DFT results

NbIn3S6 [I-4m2, #119]; r2SCAN+rVV10 (remark: the magnetic order is undecided); net spin moment: 0.00 μB/atom
NiBSb2 [I4/mmm, #139]; r2SCAN+rVV10; net spin moment: 0.00 μB/atom
CuN3 [I41/amd, #141]; r2SCAN+rVV10; net spin moment: 0.00 μB/atom
PdFeGe2 [P21/m, #11]; r²SCAN; net spin moment: 0.00 μB/atom
Pd5V [C2/m, #12]; r²SCAN; net spin moment: 0.29 μB/atom
PdV3Sb3 [P63/mmc, #194]; r2SCAN+rVV10; net spin moment: 0.00 μB/atom
Co12Mn2P7 [P-6, #174]; r²SCAN; net spin moment: 0.60 μB/atom
NiCo3Si8 [Pm-3m, #221]; r²SCAN; net spin moment: 0.00 μB/atom
TaHfGa2N5 [Pna21, #33]; r²SCAN; net spin moment: 0.00 μB/atom
CuFeAsI [P21/m, #11]; r2SCAN+rVV10; net spin moment: 0.00 μB/atom
CoGaSn2Sb3 [Pmmm]; r2SCAN+rVV10; net spin moment: 0.00 μB/atom
AlNa3As2 [Ibam, #72]; SCAN; net spin moment: 0.00 μB/atom
ThCuAsSe [Pnma]; r²SCAN; net spin moment: 0.00 μB/atom
Ag22Cd14Zn8S9 [Amm2]; r2SCAN+rVV10; net spin moment: 0.00 μB/atom
FeMn2GeO6 [Pna21, #33]; r2SCAN+U; net spin moment: 0.00 μB/atom
Fe4PbO7 [C2/c, #15]; HSE; net spin moment: 0.00 μB/atom